* CdAl2O4 in Fd-3m, on the lattice of CdGa2O4: r2SCAN electron effective mass 0.30 m_e
* Na3Ag2Cl5 in C2/m: AM05 electron effective mass 0.37 m_e
* RbGaF4 in I-4m2: LDA electron effective mass 0.57 m_e
* BiSH in P4/nmm: PBE electron effective mass 0.17 m_e
* Li6TeO6 in R-3, ε_biax = +3.6% in the (0001) plane: GLLB-SC electron effective mass 0.85 m_e
* Ga2SeS in P3m1, -4.5% biaxial strain in the (0001) plane, other dimensions held: optB88-vdW (remark: doubtful) electron effective mass 0.45 m_e
* LuYAl2O6 in P4/mmm: r2SCAN electron effective mass 0.47 m_e
* Sn2SSe3, sheet: PBEsol (remark: doubtful) electron effective mass 0.32 m_e
* Cd3ZnSSe3 in Cm, under biaxial strain of +3% in the (001) plane, other dimensions fixed: PBE electron effective mass 0.06 m_e
* MgCdW2O8 in P2, uniaxial [001] strain of +1.2%: MS2 electron effective mass 2.87 m_e
* defect chalcopyrite CdIn2Te4: r2SCAN electron effective mass 0.13 m_e [observed: electron mass = 0.15 m_e (approximate, thermoelectric power)]
* ScInSnSiO7 in P1: LDA electron effective mass 0.42 m_e
* GeSiO4 in P321: BLYP electron effective mass 0.59 m_e
* Pb2ZrTiO6 in P4mm, -2% uniaxial strain along [110]: PBE electron effective mass 0.94 m_e
* K3Cl2Br in P-3m1, ε_biax = -1% in the (0001) plane: PBE electron effective mass 0.39 m_e
* HfTi3O8 in P2/m: SCAN (remark: doubtful) electron effective mass 0.92 m_e